Computed values

Within collision theory for hard spheres 5 Å across, the gas-phase abstraction TaH3Cp2 + F → TaH2Cp2 + HF (remark: not checked against measurements; no saddle was found, and the real rate may be far lower) is found to have an upper limit to log₁₀ k at 100 °C (high-pressure limit, k in cm³ molecule⁻¹ s⁻¹) of -9.3, an upper limit to log₁₀ k at 200 °C (high-pressure limit, k in cm³ molecule⁻¹ s⁻¹) of -9.2, an upper limit to log₁₀ k at 300 °C (high-pressure limit, k in cm³ molecule⁻¹ s⁻¹) of -9.2 and an upper limit to log₁₀ k at 400 °C (high-pressure limit, k in cm³ molecule⁻¹ s⁻¹) of -9.2.
the protolytic elimination of HCl from Sn(NH₂)Cl + NH₃ to form Sn(NH₂)₂ in the gas phase was studied in collision-limit rate theory on r2SCAN-D4//ωB97X-D3(BJ) (remark: the same calculation in ωB97M-V missed its lab check on rates; no saddle was found, and the real rate may be far lower), where its upper limit to log₁₀ k at 100 °C (high-pressure limit, k in cm³ molecule⁻¹ s⁻¹) equals -24.2, its upper limit to log₁₀ k at 200 °C (high-pressure limit, k in cm³ molecule⁻¹ s⁻¹) equals -21.0, its upper limit to log₁₀ k at 300 °C (high-pressure limit, k in cm³ molecule⁻¹ s⁻¹) equals -19.0 and its upper limit to log₁₀ k at 400 °C (high-pressure limit, k in cm³ molecule⁻¹ s⁻¹) equals -17.5.
the vapor-phase ligand redistribution IrCl(CO)₃ + Al(N(CH₃)₂)3 → Ir(N(CH₃)₂)(CO)₃ + Al(N(CH₃)₂)2Cl was studied in collision-limit rate theory on PW6B95-D3(BJ)//ωB97X-D3(BJ) (remark: not checked against measurements; no saddle was found, and the real rate may be far lower; the pair may be trapped as a complex), where its upper limit to log₁₀ k at 100 °C (high-pressure limit, k in cm³ molecule⁻¹ s⁻¹) equals -11.0, its upper limit to log₁₀ k at 200 °C (high-pressure limit, k in cm³ molecule⁻¹ s⁻¹) equals -10.6, its upper limit to log₁₀ k at 300 °C (high-pressure limit, k in cm³ molecule⁻¹ s⁻¹) equals -10.3 and its upper limit to log₁₀ k at 400 °C (high-pressure limit, k in cm³ molecule⁻¹ s⁻¹) equals -10.2.
the gas-phase oxidative-addition pathway from Ru(CO)₃ + HBr to RuHBr(CO)₃ was studied in collision theory for hard spheres 5 Å across (remark: not checked against measurements; no saddle was found, and the real rate may be far lower; may be far slower at low pressure), where its upper limit to log₁₀ k at 100 °C (high-pressure limit, k in cm³ molecule⁻¹ s⁻¹) equals -9.5, its upper limit to log₁₀ k at 200 °C (high-pressure limit, k in cm³ molecule⁻¹ s⁻¹) equals -9.5, its upper limit to log₁₀ k at 300 °C (high-pressure limit, k in cm³ molecule⁻¹ s⁻¹) equals -9.4 and its upper limit to log₁₀ k at 400 °C (high-pressure limit, k in cm³ molecule⁻¹ s⁻¹) equals -9.4.
Within collision theory for hard spheres 5 Å across, BBr₃ + GeH₂ → BBr₂GeH₂Br (insertion, gas phase) (remark: not checked against measurements; no saddle was found, and the real rate may be far lower; may be far slower at low pressure) is found to have an upper limit to log₁₀ k at 100 °C (high-pressure limit, k in cm³ molecule⁻¹ s⁻¹) of -9.5, an upper limit to log₁₀ k at 200 °C (high-pressure limit, k in cm³ molecule⁻¹ s⁻¹) of -9.5, an upper limit to log₁₀ k at 300 °C (high-pressure limit, k in cm³ molecule⁻¹ s⁻¹) of -9.4 and an upper limit to log₁₀ k at 400 °C (high-pressure limit, k in cm³ molecule⁻¹ s⁻¹) of -9.4.
the gas-phase protolysis Ni(tmeda)Cl2 + HN(CH3)2 → Ni(N(CH3)2)(tmeda)Cl + HCl (tmeda: tetramethylethylenediamine) was studied in collision-limit rate theory on ωB97M-V//ωB97X-D3(BJ) (remark: this method missed its lab check on rates; no saddle was found, and the real rate may be far lower), where its upper limit to log₁₀ k at 100 °C (high-pressure limit, k in cm³ molecule⁻¹ s⁻¹) equals -31.5, its upper limit to log₁₀ k at 200 °C (high-pressure limit, k in cm³ molecule⁻¹ s⁻¹) equals -27.1, its upper limit to log₁₀ k at 300 °C (high-pressure limit, k in cm³ molecule⁻¹ s⁻¹) equals -24.2 and its upper limit to log₁₀ k at 400 °C (high-pressure limit, k in cm³ molecule⁻¹ s⁻¹) equals -22.1.
the gas-phase ligand-exchange reaction Hf(C₂H₅)F₃ + Zn(C₂H₅)₂ → Hf(C₂H₅)₂F₂ + Zn(C₂H₅)F was studied in collision-limit rate theory on PBE0-D3(BJ)//ωB97X-D3(BJ) (remark: not checked against measurements; no saddle was found, and the real rate may be far lower), where its upper limit to log₁₀ k at 100 °C (high-pressure limit, k in cm³ molecule⁻¹ s⁻¹) equals -25.1, its upper limit to log₁₀ k at 200 °C (high-pressure limit, k in cm³ molecule⁻¹ s⁻¹) equals -21.8, its upper limit to log₁₀ k at 300 °C (high-pressure limit, k in cm³ molecule⁻¹ s⁻¹) equals -19.6 and its upper limit to log₁₀ k at 400 °C (high-pressure limit, k in cm³ molecule⁻¹ s⁻¹) equals -18.1.
Within collision-limit rate theory on CCSD(T)//ωB97X-D3(BJ), the protolytic elimination of HCl from RuClF(CO)₃ + HF to form RuF₂(CO)₃ in the gas phase (remark: the same calculation in ωB97M-V missed its lab check on rates; no saddle was found, and the real rate may be far lower) is found to have an upper limit to log₁₀ k at 100 °C (high-pressure limit, k in cm³ molecule⁻¹ s⁻¹) of -17.6, an upper limit to log₁₀ k at 200 °C (high-pressure limit, k in cm³ molecule⁻¹ s⁻¹) of -15.9, an upper limit to log₁₀ k at 300 °C (high-pressure limit, k in cm³ molecule⁻¹ s⁻¹) of -14.7 and an upper limit to log₁₀ k at 400 °C (high-pressure limit, k in cm³ molecule⁻¹ s⁻¹) of -13.9.
the gas-phase ligand-exchange reaction Rh(CH₂CHCH₂)(CO)₂ + Ga(CH₃)₃ → Rh(CH₃)(CO)₂ + Ga(CH₂CHCH₂)(CH₃)₂ was studied in collision-limit rate theory on PBE0-D3(BJ)//ωB97X-D3(BJ) (remark: not checked against measurements; no saddle was found, and the real rate may be far lower), where its upper limit to log₁₀ k at 100 °C (high-pressure limit, k in cm³ molecule⁻¹ s⁻¹) equals -30.2, its upper limit to log₁₀ k at 200 °C (high-pressure limit, k in cm³ molecule⁻¹ s⁻¹) equals -25.4, its upper limit to log₁₀ k at 300 °C (high-pressure limit, k in cm³ molecule⁻¹ s⁻¹) equals -22.3 and its upper limit to log₁₀ k at 400 °C (high-pressure limit, k in cm³ molecule⁻¹ s⁻¹) equals -20.1.
the gas-phase ligand-exchange reaction Ti(CH₃)₂Br₂ + Al(CH₃)₃ → Ti(CH₃)₃Br + Al(CH₃)₂Br was studied in collision-limit rate theory on r2SCAN-D4//ωB97X-D3(BJ) (remark: not checked against measurements; no saddle was found, and the real rate may be far lower), where its upper limit to log₁₀ k at 100 °C (high-pressure limit, k in cm³ molecule⁻¹ s⁻¹) equals -11.8, its upper limit to log₁₀ k at 200 °C (high-pressure limit, k in cm³ molecule⁻¹ s⁻¹) equals -11.1, its upper limit to log₁₀ k at 300 °C (high-pressure limit, k in cm³ molecule⁻¹ s⁻¹) equals -10.7 and its upper limit to log₁₀ k at 400 °C (high-pressure limit, k in cm³ molecule⁻¹ s⁻¹) equals -10.4.
Within collision-limit rate theory on r2SCAN-D4//ωB97X-D3(BJ), the gas-phase ligand-exchange reaction YCl₃ + Zn(C₂H₅)₂ → Y(C₂H₅)Cl₂ + Zn(C₂H₅)Cl (remark: not checked against measurements; no saddle was found, and the real rate may be far lower) is found to have an upper limit to log₁₀ k at 100 °C (high-pressure limit, k in cm³ molecule⁻¹ s⁻¹) of -17.6, an upper limit to log₁₀ k at 200 °C (high-pressure limit, k in cm³ molecule⁻¹ s⁻¹) of -15.7, an upper limit to log₁₀ k at 300 °C (high-pressure limit, k in cm³ molecule⁻¹ s⁻¹) of -14.5 and an upper limit to log₁₀ k at 400 °C (high-pressure limit, k in cm³ molecule⁻¹ s⁻¹) of -13.7.
Within collision-limit rate theory on PBE0-D3(BJ)//ωB97X-D3(BJ), the gas-phase ligand exchange ZrHCl3 + BH3 → ZrH2Cl2 + BH2Cl (remark: not checked against measurements; no saddle was found, and the real rate may be far lower; the pair may be trapped as a complex) is found to have an upper limit to log₁₀ k at 100 °C (high-pressure limit, k in cm³ molecule⁻¹ s⁻¹) of -23.9, an upper limit to log₁₀ k at 200 °C (high-pressure limit, k in cm³ molecule⁻¹ s⁻¹) of -20.5, an upper limit to log₁₀ k at 300 °C (high-pressure limit, k in cm³ molecule⁻¹ s⁻¹) of -18.3 and an upper limit to log₁₀ k at 400 °C (high-pressure limit, k in cm³ molecule⁻¹ s⁻¹) of -16.8.
Within collision-limit rate theory on ωB97M-V//ωB97X-D3(BJ), the gas-phase protolysis Co(tmeda)Cl2 + (CH3)2NNH2 → Co(CH3N(CH3)NH)(tmeda)Cl + HCl (tmeda: tetramethylethylenediamine) (remark: this method missed its lab check on rates; no saddle was found, and the real rate may be far lower) is found to have an upper limit to log₁₀ k at 100 °C (high-pressure limit, k in cm³ molecule⁻¹ s⁻¹) of -27.3, an upper limit to log₁₀ k at 200 °C (high-pressure limit, k in cm³ molecule⁻¹ s⁻¹) of -23.9, an upper limit to log₁₀ k at 300 °C (high-pressure limit, k in cm³ molecule⁻¹ s⁻¹) of -21.7 and an upper limit to log₁₀ k at 400 °C (high-pressure limit, k in cm³ molecule⁻¹ s⁻¹) of -20.1.
the gas-phase ligand exchange WH2F4 + BH3 → WH3F3 + BH2F was studied in collision theory for hard spheres 5 Å across (remark: not checked against measurements; no saddle was found, and the real rate may be far lower), where its upper limit to log₁₀ k at 100 °C (high-pressure limit, k in cm³ molecule⁻¹ s⁻¹) equals -9.2, its upper limit to log₁₀ k at 200 °C (high-pressure limit, k in cm³ molecule⁻¹ s⁻¹) equals -9.2, its upper limit to log₁₀ k at 300 °C (high-pressure limit, k in cm³ molecule⁻¹ s⁻¹) equals -9.1 and its upper limit to log₁₀ k at 400 °C (high-pressure limit, k in cm³ molecule⁻¹ s⁻¹) equals -9.1.
the gas-phase protolysis ZnCl2 + CH3CH(CH3)OH → Zn(CH3CH(CH3)O)Cl + HCl was studied in collision-limit rate theory on r2SCAN-D4//ωB97X-D3(BJ) (remark: the same calculation in ωB97M-V missed its lab check on rates; no saddle was found, and the real rate may be far lower), where its upper limit to log₁₀ k at 100 °C (high-pressure limit, k in cm³ molecule⁻¹ s⁻¹) equals -21.1, its upper limit to log₁₀ k at 200 °C (high-pressure limit, k in cm³ molecule⁻¹ s⁻¹) equals -18.7, its upper limit to log₁₀ k at 300 °C (high-pressure limit, k in cm³ molecule⁻¹ s⁻¹) equals -17.2 and its upper limit to log₁₀ k at 400 °C (high-pressure limit, k in cm³ molecule⁻¹ s⁻¹) equals -16.1.
the gas-phase protolysis TiH2Br2 + H2 → TiH3Br + HBr was studied in collision-limit rate theory on r2SCAN-D4//ωB97X-D3(BJ) (remark: the same calculation in ωB97M-V missed its lab check on rates; no saddle was found, and the real rate may be far lower), where its upper limit to log₁₀ k at 100 °C (high-pressure limit, k in cm³ molecule⁻¹ s⁻¹) equals -37.7, its upper limit to log₁₀ k at 200 °C (high-pressure limit, k in cm³ molecule⁻¹ s⁻¹) equals -31.4, its upper limit to log₁₀ k at 300 °C (high-pressure limit, k in cm³ molecule⁻¹ s⁻¹) equals -27.4 and its upper limit to log₁₀ k at 400 °C (high-pressure limit, k in cm³ molecule⁻¹ s⁻¹) equals -24.5.